Simulation summary

According to RPBE//rev-vdW-DF2, CH* → C* + H* on Ru(10$\bar{1}$1) (remark: not checked against measurements) has a reaction energy E$_{rxn}$, non-interacting separate adsorbates of -0.03 eV.
At the rev-vdW-DF2 level, the reaction C5H6* → C5H5* + H* on the Mo(111) surface (remark: not checked against measurements) shows a reaction energy E$_{rxn}$, non-interacting separate adsorbates of -0.65 eV.
According to rev-vdW-DF2, the dissociation of adsorbed CH$_{3}$C(O)O into adsorbed CH$_{2}$C(O)O and H on O-precovered Ir(111) (9.7 O atoms per nm²) (in-plane cell area 1.03 nm²) (remark: not checked against measurements; the layer rearranges into a higher form than its reference, and a lower one may exist; the search may have missed a lower arrangement of the layer) has a reaction energy E$_{rxn}$, non-interacting separate adsorbates of 1.27 eV.
At the r2SCAN+rVV10//rev-vdW-DF2 level, iodine transfer from adsorbed SiFI$_{2}$ to the Si-terminated (10$\bar{1}$1) surface of hexagonal MoSi$_{2}$ to form adsorbed SiFI (remark: not checked against measurements; an adsorbate has partly split; the surface itself rearranges) shows a reaction energy E$_{rxn}$, non-interacting separate adsorbates of -0.92 eV.